Relaxed structures from a DFT study of the ligand transfer F* + HCOOH → HCOO* + HF, which hands HCOO to a top In atom (originally bonded to 6 F) on InF3(01-12)

They can include metastable forms and reference structures, such as a clean host or a free molecule. Learned potentials proposed many of the starting structures, and made any amorphous part.

A slab (CF72H2In24O2), relaxed in r2SCAN+rVV10 with the first 24 atoms held:
101
Lattice="11.4597 0 0 5.7299 10.2496 0 0 0 25" pbc="T T F"
F 4.925 1.24 6.003
F 10.655 1.24 6.003
F 7.801 6.435 6
F 13.531 6.436 6
F 10.554 8.828 6.565
F 16.284 8.828 6.565
F 7.689 9.105 6.56
F 13.419 9.105 6.56
F 5.389 3.709 6.727
F 11.118 3.709 6.727
F 2.524 3.971 6.723
F 8.254 3.971 6.723
In 0.406 0.037 7.272
In 6.136 0.037 7.272
F 1.966 1.437 7.312
F 7.696 1.437 7.312
In 3.796 2.465 7.317
In 9.526 2.465 7.317
In 6.662 5.218 7.319
In 12.392 5.218 7.319
F 4.825 6.239 7.313
F 10.555 6.239 7.314
In 9 7.645 7.278
In 14.73 7.645 7.277
F 4.733 0.996 8.481
F 10.442 0.981 8.477
F 7.572 6.706 8.468
F 13.297 6.713 8.467
F 9.627 8.357 9.132
F 15.36 8.385 9.117
F 6.77 9.567 9.114
F 12.505 9.575 9.115
F 3.698 3.328 9.207
F 9.48 3.353 9.198
F 6.627 4.297 9.184
F 12.331 4.323 9.205
F 11.55 6.73 10.544
F 5.834 6.751 10.488
F 3.016 0.866 10.586
F 8.734 0.878 10.625
F 8.803 5.882 10.637
F 14.52 5.908 10.642
F 5.943 1.761 10.713
F 11.686 1.754 10.666
In 4.076 2.562 11.122
In 9.834 2.568 11.098
In 6.935 5.1 11.096
In 12.679 5.099 11.125
In 9.779 7.641 11.102
In 15.528 7.66 11.071
In 6.949 10.239 11.084
In 12.663 10.233 11.089
F 7.923 8.461 11.494
F 13.66 8.458 11.472
F 5.084 4.304 11.567
F 10.866 9.336 11.557
F 16.609 9.361 11.568
F 2.286 3.423 11.717
F 8.054 3.448 11.661
F 10.898 4.222 11.733
F 1.436 0.7 13.034
F 10.046 1.806 13.047
F 12.971 5.871 13.041
F 7.231 5.957 12.985
F 10.13 6.88 13.017
F 4.486 6.96 12.983
F 7.043 0.598 13.075
F 4.247 1.802 13.067
F 6.344 3.506 13.701
F 9.204 9.239 13.735
F 14.874 9.317 13.689
F 12.077 3.536 14.299
F 3.537 4.189 14.582
F 9.01 4.058 14.655
In 7.177 5.045 14.85
In 4.468 7.913 14.832
F 6.338 8.795 14.774
In 2.072 0.03 14.89
In 10.408 2.531 14.936
In 4.875 2.625 14.88
In 10.055 7.706 14.917
In 13.387 10.126 14.925
In 13.149 5.165 14.991
F 11.916 8.673 14.97
F 14.232 6.861 15.348
F 11.311 6.142 15.493
F 5.626 6.323 15.479
F 8.455 6.519 15.543
F 6.029 1.037 15.584
F 11.833 1.077 15.588
F 8.747 1.495 15.586
F 3.216 1.592 15.631
F 6.093 3.799 16.174
F 8.977 9.051 16.188
F 14.848 9.18 16.179
O 10.699 3.288 16.901
F 13.408 4.556 16.907
H 12.788 3.732 17.798
C 11.172 2.741 17.913
H 10.618 1.962 18.449
O 12.297 3.047 18.426

A slab (CF72H2In24O2), relaxed in r2SCAN+rVV10 with the first 24 atoms held:
101
Lattice="11.4597 0 0 5.7299 10.2496 0 0 0 25" pbc="T T F"
F 4.925 1.24 6.003
F 10.655 1.24 6.003
F 7.801 6.435 6
F 13.531 6.436 6
F 10.554 8.828 6.565
F 16.284 8.828 6.565
F 7.689 9.105 6.56
F 13.419 9.105 6.56
F 5.389 3.709 6.727
F 11.118 3.709 6.727
F 2.524 3.971 6.723
F 8.254 3.971 6.723
In 0.406 0.037 7.272
In 6.136 0.037 7.272
F 1.966 1.437 7.312
F 7.696 1.437 7.312
In 3.796 2.465 7.317
In 9.526 2.465 7.317
In 6.662 5.218 7.319
In 12.392 5.218 7.319
F 4.825 6.239 7.313
F 10.555 6.239 7.314
In 9 7.645 7.278
In 14.73 7.645 7.277
F 4.721 0.987 8.477
F 10.472 1.007 8.488
F 7.557 6.724 8.46
F 13.279 6.726 8.459
F 9.619 8.374 9.132
F 15.362 8.372 9.122
F 6.772 9.581 9.131
F 12.48 9.574 9.126
F 3.725 3.339 9.2
F 9.438 3.345 9.193
F 6.606 4.33 9.2
F 12.36 4.293 9.18
F 5.855 6.79 10.546
F 11.577 6.759 10.524
F 3 0.88 10.581
F 8.732 0.866 10.602
F 8.763 5.936 10.64
F 14.524 5.906 10.591
F 5.961 1.76 10.68
F 11.676 1.754 10.745
In 4.099 2.553 11.103
In 9.808 2.566 11.096
In 6.924 5.113 11.123
In 12.682 5.093 11.086
In 9.806 7.653 11.089
In 15.513 7.652 11.087
In 6.949 10.232 11.112
In 12.661 10.233 11.102
F 10.816 4.313 11.545
F 13.644 8.451 11.462
F 5.088 4.293 11.603
F 8.005 8.525 11.615
F 16.608 9.342 11.572
F 10.856 9.362 11.616
F 2.327 3.443 11.69
F 8.035 3.461 11.67
F 4.308 1.781 13.042
F 7.217 5.906 13.043
F 13.023 5.853 13
F 4.389 6.807 12.974
F 10.141 6.906 13.008
F 1.48 0.655 13.076
F 7.117 0.681 13.058
F 9.907 1.874 13.067
F 12.006 3.446 13.69
F 14.894 9.206 13.66
F 6.357 3.483 13.778
F 9.147 9.179 14.26
F 12.133 8.577 14.593
F 6.133 8.707 14.584
F 3.444 3.934 14.794
In 13.049 4.852 14.829
In 4.32 7.711 14.834
In 4.919 2.461 14.906
In 10.513 2.634 14.907
In 7.177 5.043 14.93
In 10.287 7.597 14.949
In 13.48 10.138 14.876
F 9.051 4.099 14.962
In 7.541 10.208 14.999
F 11.39 5.946 15.408
F 11.597 1.014 15.55
F 14.238 6.428 15.466
F 8.446 6.615 15.505
F 6.103 0.925 15.629
F 3.247 1.373 15.611
F 8.888 1.481 15.582
F 5.616 6.279 15.588
F 11.952 3.595 16.17
F 6.068 3.726 16.207
F 14.719 8.971 16.158
F 10.341 8.372 16.819
O 7.416 9.443 16.988
H 9.324 8.193 17.709
C 7.504 8.74 18
O 8.527 8.08 18.38
H 6.644 8.659 18.673

A slab (CF72H2In24O2), relaxed in r2SCAN+rVV10 with the first 24 atoms held:
101
Lattice="11.4597 0 0 5.7299 10.2496 0 0 0 25" pbc="T T F"
F 4.925 1.24 6.003
F 10.655 1.24 6.003
F 7.801 6.435 6
F 13.531 6.436 6
F 10.554 8.828 6.565
F 16.284 8.828 6.565
F 7.689 9.105 6.56
F 13.419 9.105 6.56
F 5.389 3.709 6.727
F 11.118 3.709 6.727
F 2.524 3.971 6.723
F 8.254 3.971 6.723
In 0.406 0.037 7.272
In 6.136 0.037 7.272
F 1.966 1.437 7.312
F 7.696 1.437 7.312
In 3.796 2.465 7.317
In 9.526 2.465 7.317
In 6.662 5.218 7.319
In 12.392 5.218 7.319
F 4.825 6.239 7.313
F 10.555 6.239 7.314
In 9 7.645 7.278
In 14.73 7.645 7.277
F 4.725 0.993 8.481
F 10.458 0.99 8.48
F 7.568 6.721 8.465
F 13.298 6.711 8.466
F 9.619 8.403 9.112
F 15.362 8.353 9.135
F 6.762 9.565 9.118
F 12.5 9.572 9.116
F 9.441 3.334 9.198
F 3.729 3.355 9.193
F 12.357 4.3 9.183
F 6.586 4.361 9.227
F 11.549 6.754 10.472
F 2.99 0.873 10.584
F 8.745 0.859 10.604
F 14.523 5.9 10.639
F 5.836 6.755 10.588
F 5.941 1.76 10.69
F 11.673 1.761 10.703
F 8.742 5.921 10.678
In 4.075 2.561 11.089
In 9.812 2.563 11.109
In 12.658 5.113 11.092
In 15.51 7.65 11.109
In 9.783 7.659 11.053
In 6.928 10.234 11.087
In 12.669 10.241 11.088
In 6.914 5.091 11.187
F 10.802 4.318 11.547
F 7.936 8.479 11.512
F 13.651 8.464 11.497
F 16.594 9.348 11.581
F 10.869 9.351 11.555
F 2.295 3.448 11.658
F 8.019 3.413 11.664
F 5.088 4.252 11.699
F 4.252 1.795 13.033
F 12.963 5.966 12.984
F 4.411 6.9 13.037
F 10.195 6.927 12.96
F 7.118 0.65 13.056
F 1.362 0.66 13.056
F 9.977 1.84 13.073
F 7.162 5.808 13.136
F 12.018 3.558 13.7
F 9.192 9.333 13.708
F 14.913 9.268 13.738
F 6.48 3.382 13.889
F 3.257 3.975 14.686
F 9.128 4.092 14.793
In 12.935 5.047 14.847
In 10.139 7.839 14.809
F 11.982 8.801 14.849
In 7.767 0.004 14.918
In 4.824 2.564 14.862
In 10.6 2.632 14.9
In 4.356 7.778 14.912
F 6.184 8.827 14.927
In 7.727 10.223 14.905
In 7.211 4.957 15.074
F 8.457 6.694 15.314
F 11.346 6.302 15.473
F 14.239 6.511 15.497
F 6.163 1.116 15.63
F 11.897 1.16 15.616
F 3.273 1.427 15.644
F 5.686 6.363 15.614
F 9.028 1.49 15.654
F 5.688 3.842 16.211
F 11.822 3.831 16.182
F 8.96 9.013 16.183
F 14.68 9.027 16.206
H 7.959 7.194 16.927
O 7.862 4.83 17.21
O 7.897 6.985 17.891
C 7.905 5.697 18.073
H 7.961 5.426 19.131

A slab (CF71HIn24O2), relaxed in r2SCAN+rVV10 with the first 24 atoms held:
99
Lattice="11.4597 0 0 5.7299 10.2496 0 0 0 25" pbc="T T F"
F 4.925 1.24 6.003
F 10.655 1.24 6.003
F 7.801 6.435 6
F 13.531 6.436 6
F 10.554 8.828 6.565
F 16.284 8.828 6.565
F 7.689 9.105 6.56
F 13.419 9.105 6.56
F 5.389 3.709 6.727
F 11.118 3.709 6.727
F 2.524 3.971 6.723
F 8.254 3.971 6.723
In 0.406 0.037 7.272
In 6.136 0.037 7.272
F 1.966 1.437 7.312
F 7.696 1.437 7.312
In 3.796 2.465 7.317
In 9.526 2.465 7.317
In 6.662 5.218 7.319
In 12.392 5.218 7.319
F 4.825 6.239 7.313
F 10.555 6.239 7.314
In 9 7.645 7.278
In 14.73 7.645 7.277
F 4.722 0.989 8.479
F 10.468 1.001 8.486
F 7.557 6.722 8.461
F 13.281 6.725 8.459
F 9.62 8.374 9.131
F 15.361 8.371 9.124
F 6.771 9.581 9.131
F 12.484 9.577 9.125
F 3.721 3.343 9.197
F 9.442 3.337 9.199
F 6.61 4.32 9.194
F 12.354 4.299 9.184
F 5.85 6.786 10.539
F 11.575 6.759 10.521
F 2.999 0.879 10.589
F 8.737 0.864 10.615
F 8.772 5.93 10.632
F 14.52 5.908 10.599
F 5.96 1.762 10.683
F 11.677 1.755 10.74
In 4.096 2.559 11.098
In 9.812 2.564 11.108
In 6.929 5.113 11.11
In 12.678 5.097 11.093
In 9.804 7.652 11.089
In 15.512 7.652 11.091
In 6.946 10.232 11.111
In 12.661 10.235 11.102
F 13.643 8.452 11.464
F 5.089 4.299 11.59
F 10.819 4.309 11.564
F 7.991 8.513 11.594
F 16.607 9.342 11.577
F 10.858 9.359 11.61
F 2.322 3.446 11.686
F 8.037 3.46 11.67
F 4.299 1.798 13.036
F 7.231 5.909 13.022
F 13.007 5.866 13.009
F 4.387 6.824 12.982
F 10.161 6.9 13.005
F 1.44 0.649 13.083
F 7.113 0.673 13.063
F 9.927 1.868 13.082
F 12.023 3.452 13.717
F 14.881 9.203 13.673
F 6.357 3.483 13.751
F 9.176 9.213 14.099
F 12.092 8.62 14.696
F 6.114 8.734 14.676
F 3.415 3.956 14.806
In 4.915 2.497 14.894
In 10.544 2.612 14.927
F 9.062 4.074 14.948
In 13.02 4.894 14.852
In 7.191 5.03 14.902
In 10.235 7.645 14.932
In 4.315 7.712 14.855
In 13.485 10.157 14.888
In 7.589 10.195 14.985
F 11.39 6.045 15.451
F 5.602 6.242 15.531
F 14.224 6.449 15.492
F 8.439 6.604 15.461
F 6.121 0.969 15.632
F 11.696 1.046 15.625
F 3.29 1.388 15.6
F 8.933 1.462 15.609
F 6.09 3.73 16.193
F 11.907 3.661 16.194
F 14.704 8.977 16.17
O 10.039 8.458 16.88
O 7.964 9.361 16.9
C 9.011 8.922 17.434
H 9.032 8.943 18.533

A slab (CF72H2In24O2), relaxed in r2SCAN+rVV10 with the first 24 atoms held:
101
Lattice="11.4597 0 0 5.7299 10.2496 0 0 0 25" pbc="T T F"
F 4.925 1.24 6.003
F 10.655 1.24 6.003
F 7.801 6.435 6
F 13.531 6.436 6
F 10.554 8.828 6.565
F 16.284 8.828 6.565
F 7.689 9.105 6.56
F 13.419 9.105 6.56
F 5.389 3.709 6.727
F 11.118 3.709 6.727
F 2.524 3.971 6.723
F 8.254 3.971 6.723
In 0.406 0.037 7.272
In 6.136 0.037 7.272
F 1.966 1.437 7.312
F 7.696 1.437 7.312
In 3.796 2.465 7.317
In 9.526 2.465 7.317
In 6.662 5.218 7.319
In 12.392 5.218 7.319
F 4.825 6.239 7.313
F 10.555 6.239 7.314
In 9 7.645 7.278
In 14.73 7.645 7.277
F 4.722 0.989 8.478
F 10.47 1.001 8.486
F 7.558 6.722 8.461
F 13.276 6.728 8.459
F 9.615 8.367 9.139
F 15.361 8.371 9.124
F 6.772 9.563 9.122
F 12.487 9.581 9.126
F 3.727 3.346 9.195
F 9.446 3.343 9.195
F 6.608 4.333 9.202
F 12.355 4.296 9.181
F 11.577 6.765 10.537
F 2.994 0.889 10.566
F 8.738 0.872 10.61
F 8.765 5.945 10.649
F 14.528 5.912 10.587
F 5.858 6.799 10.551
F 5.967 1.77 10.677
F 11.675 1.759 10.73
In 4.101 2.556 11.096
In 9.812 2.573 11.105
In 6.925 5.119 11.124
In 12.686 5.098 11.083
In 9.807 7.661 11.107
In 15.513 7.657 11.092
In 6.945 10.235 11.088
In 12.665 10.242 11.104
F 13.646 8.459 11.468
F 5.088 4.297 11.599
F 10.826 4.314 11.565
F 8.006 8.545 11.63
F 16.609 9.35 11.571
F 10.851 9.383 11.601
F 2.326 3.442 11.678
F 8.039 3.467 11.669
F 4.305 1.782 13.033
F 13.036 5.841 12.997
F 7.218 5.911 13.041
F 4.388 6.823 12.981
F 10.125 6.951 13.035
F 1.46 0.67 13.053
F 7.115 0.685 13.063
F 9.918 1.879 13.075
F 12.032 3.406 13.709
F 14.898 9.212 13.675
F 6.369 3.487 13.767
F 9.195 9.218 14.303
F 12.122 8.574 14.59
F 6.125 8.716 14.647
F 3.466 3.965 14.766
In 13.053 4.845 14.827
In 4.926 2.476 14.89
In 10.516 2.632 14.923
In 7.18 5.048 14.929
In 15.766 7.708 14.853
In 13.466 10.132 14.881
F 9.045 4.085 14.976
In 10.277 7.598 15.005
In 7.534 10.229 14.955
F 11.355 5.897 15.341
F 14.214 6.433 15.48
F 8.443 6.614 15.495
F 6.077 0.916 15.629
F 11.607 1.018 15.603
F 3.232 1.431 15.6
F 8.888 1.468 15.581
F 5.591 6.251 15.561
F 11.964 3.591 16.187
F 6.08 3.716 16.202
F 14.695 8.968 16.169
F 10.544 8.205 16.921
O 7.833 9.456 16.91
H 9.919 9.023 17.815
C 8.301 10.011 17.921
H 2.015 0.544 18.448
O 9.425 9.711 18.438

A slab (CF71HIn24O2), relaxed in r2SCAN+rVV10 with the first 24 atoms held:
99
Lattice="11.4597 0 0 5.7299 10.2496 0 0 0 25" pbc="T T F"
F 4.925 1.24 6.003
F 10.655 1.24 6.003
F 7.801 6.435 6
F 13.531 6.436 6
F 10.554 8.828 6.565
F 16.284 8.828 6.565
F 7.689 9.105 6.56
F 13.419 9.105 6.56
F 5.389 3.709 6.727
F 11.118 3.709 6.727
F 2.524 3.971 6.723
F 8.254 3.971 6.723
In 0.406 0.037 7.272
In 6.136 0.037 7.272
F 1.966 1.437 7.312
F 7.696 1.437 7.312
In 3.796 2.465 7.317
In 9.526 2.465 7.317
In 6.662 5.218 7.319
In 12.392 5.218 7.319
F 4.825 6.239 7.313
F 10.555 6.239 7.314
In 9 7.645 7.278
In 14.73 7.645 7.277
F 4.733 0.998 8.478
F 10.466 1.001 8.489
F 13.286 6.717 8.457
F 7.531 6.753 8.452
F 9.613 8.445 9.092
F 6.785 9.586 9.131
F 12.463 9.556 9.131
F 3.725 3.348 9.2
F 9.445 3.353 9.183
F 6.599 4.332 9.195
F 12.37 4.311 9.193
F 15.354 8.308 9.164
F 8.763 5.931 10.545
F 11.586 6.773 10.474
F 3.006 0.893 10.566
F 8.703 0.878 10.58
F 5.876 6.812 10.644
F 5.946 1.757 10.688
F 11.709 1.773 10.72
F 14.51 5.942 10.67
In 9.797 7.648 10.992
In 9.827 2.548 11.071
In 4.088 2.573 11.109
In 6.943 5.102 11.112
In 12.669 5.113 11.112
In 6.96 10.239 11.114
In 12.645 10.233 11.1
In 15.526 7.671 11.188
F 10.807 4.311 11.523
F 16.586 9.419 11.532
F 8.051 3.444 11.644
F 5.1 4.304 11.608
F 8.042 8.54 11.622
F 13.659 8.497 11.559
F 10.86 9.306 11.634
F 2.332 3.478 11.717
F 10.127 6.743 12.854
F 4.302 1.761 13.023
F 9.955 1.863 13.034
F 7.351 5.839 13.023
F 12.897 5.902 13.048
F 7.067 0.629 13.076
F 1.554 0.697 13.055
F 4.307 6.931 13.107
F 6.366 3.39 13.748
F 12.003 3.511 13.708
F 15.006 9.321 13.829
F 6.235 8.642 14.236
F 9.253 9.135 14.342
In 10.254 7.431 14.742
F 11.969 8.578 14.716
F 3.424 3.897 14.798
In 4.89 2.428 14.9
In 10.542 2.593 14.889
F 9.137 4.13 14.894
In 7.213 4.938 14.883
In 13.077 4.892 14.872
In 7.514 10.127 14.944
In 13.432 10.136 14.901
In 4.439 7.823 15.054
F 5.641 6.122 15.392
F 11.564 0.944 15.541
F 8.853 1.53 15.542
F 14.305 6.423 15.49
F 8.518 6.575 15.5
F 3.214 1.32 15.56
F 11.433 6.036 15.584
F 6.048 0.892 15.663
F 6.114 3.64 16.187
F 11.95 3.603 16.165
F 14.411 8.935 16.237
O 7.553 9.192 16.829
O 5.457 8.323 16.921
C 6.579 8.594 17.383
H 6.769 8.295 18.425
